DFT results

Crystal & Space group & Case & Method & Remark & Result \\
\hline
LaRu2GeP & I4mm & (100) surface, 8.3 Å film & PBEsol & - & N(E) within ~0.2 eV of E$_F$ 0.562 states/eV per atom \\
Ir3PtAl4 & Pmmm & - & HSE06 & - & atomic volume 14 Å³/atom \\
Sc$_5$NiAg$_4$ & P4/mmm & (110) face, slab thickness = 6.9 Å & r2SCAN & - & mean NN distance 2.789 Å; distance between the top and bottom atomic planes of the slab 4.863 Å; separation of the closest pair of atoms 2.498 Å \\
CaPS$_3$ & P2$_1$/c & Ge dopant on a P site (GeP), on 1 of 8 sublattice sites & HSE06 & - & calculated largest spacing between adjacent energy levels near the Fermi level 2.982 eV; calculated gap between the highest occupied and lowest unoccupied levels 0.931 eV; net spin magnetic moment per cell 1 μ_B; maximum site-projected spin moment 0.108 μ_B \\
ordered In$_{0.5}$Ga$_{0.125}$Al$_{0.375}$Sb & R3m & Pb dopant on an In site (PbIn) (site 1 of 2), on 1 of 8 sublattice sites & r2SCAN & - & a 9.028 Å; unit cell dimension c 22.17 Å; average distance from the dopant site to its 4 nearest neighbors 2.934 Å; volume change per atom 1.331 % \\
RuRhCoAl & P3m1 & (11$\bar{2}$0) face, slab thickness = 6.8 Å & HISS & doubtful & work function Φ 4.3 eV \\
Mg5Rh4Pt & P4/mmm & (110) surface, 6.6 Å film & HSE06 & doubtful: it includes the strain energy of another functional's geometry & specific surface energy 1.7 J/m2 \\
TiCu$_3$Al$_2$ & P6$_3$/mmc & - & EAM (force field) & doubtful: it relaxed to a cell whose proportions differ from the given one's by over 8% & atomic volume 15 Å³/atom \\